{"formula": "ZnCd5W2N8", "sg": "P1", "xc": "GGA-PBEsol", "hole conductivity effective mass (directional harmonic mean) [m_e]": 1.256, "Zn3WN4–Cd3WN4 mixing energy (Pmn21 endmembers as reference) [meV atom⁻¹]": 4.142}
{"formula": "ScGa2AlO6", "sg": "R3, No. 146", "xc": "GGA-PBEsol", "hole conductivity effective mass (directional harmonic mean) [m_e]": 2.063, "Sc3AlO6–Ga3AlO6 mixing energy (R3 endmembers as reference) [meV atom⁻¹]": 15.81}
{"formula": "Ga4TeSSe2", "sg": "P3m1", "xc": "PBE+D3(BJ)", "hole conductivity effective mass (directional harmonic mean) [m_e]": 0.463, "G_VRH [GPa]": 19.52, "E_Hill [GPa]": 48.28, "highest Gamma-point phonon wavenumber of the calculated cell [cm⁻¹]": 308.5, "Ga2TeSe–Ga2SSe mixing energy (P-6m2 endmembers as reference) [meV atom⁻¹]": 18.49, "Poisson's ratio from the Hill-averaged bulk and shear moduli": 0.236}
{"formula": "ordered Sn0.5Ge0.25Si0.25O2", "sg": "P-1, No. 2", "xc": "GGA-PBEsol", "hole conductivity effective mass (directional harmonic mean) [m_e]": 1.419, "G_VRH [GPa]": 117.8, "E_Hill [GPa]": 298.4, "highest Gamma-point phonon wavenumber of the calculated cell [cm⁻¹]": 793.8, "Ge3SiO8–Sn3SiO8 mixing energy (C2/m endmembers as reference) [meV atom⁻¹]": 12.12}
{"formula": "ordered Ge0.5Sn0.5SiHfN4", "sg": "Pm, No. 6", "xc": "GGA-PBE", "remark": "doubtful", "hole conductivity effective mass (directional harmonic mean) [m_e]": 1.677}
{"formula": "YSc4AlN6", "sg": "C2/m, No. 12", "xc": "GGA-PBE", "remark": "doubtful: the gap is so narrow that the bands may be inverted", "hole conductivity effective mass (directional harmonic mean) [m_e]": 0.386}
{"formula": "ordered In0.75Ga0.25Se0.75S0.25", "sg": "Pm, No. 6", "xc": "r2SCAN+rVV10", "hole conductivity effective mass (directional harmonic mean) [m_e]": 0.264, "G_VRH [GPa]": 16.99, "E_Hill [GPa]": 42.70, "Poisson's ratio from the Hill-averaged bulk and shear moduli": 0.257}
{"formula": "orthorhombic Sb2Se3", "sg": "Pnma", "xc": "TPSS", "hole conductivity effective mass (directional harmonic mean) [m_e]": 0.454}